First-principles data

| compound | space group | case | functional | remark | result |
|---|---|---|---|---|---|
| GaAl3P4 | P-43m | Ag incorporated on the Al sublattice, ordered phase of the alloy | r2SCAN | this charge state isn't settled | shortest Ag–P bond length, q = 0 2.44 Å; off-center displacement of Ag (charge state 0) 0.06 Å |
| zincblende aluminium phosphide | F-43m | Ag incorporated on the Al sublattice | r2SCAN | - | shortest Ag–P bond length, q = +1 2.49 Å; off-center displacement of Ag (charge state +1) 0.01 Å; shortest Ag–P bond length, q = -1 2.44 Å; off-center displacement of Ag (charge state -1) 0.04 Å; shortest Ag–P bond length, q = -2 2.43 Å; off-center displacement of Ag (charge state -2) 0.05 Å |